## CuPtSn8 (C222)
optB88-vdW results
remark: doubtful: it includes the strain energy of another functional's geometry
enthalpy of mixing ΔH_mix from the Ccce end members PtSn4 and CuSn4: 3.883 meV/atom